First-principles data

crystal, symmetry, method, result
Ba2Sr(PO4)2, R-3m, HSE06 hybrid DFT, electronic dielectric constant 2.98; refractive index 1.73; double refraction 0.007; reflectance R (hν < Eg) 0.071; electronic dipole polarizability 17.5 Å³ per formula unit
Cd3Se2S, Cc, HSE06 + SOC, thermopower of the undoped material at 900 K assuming DOS-proportional scattering -887 uV/K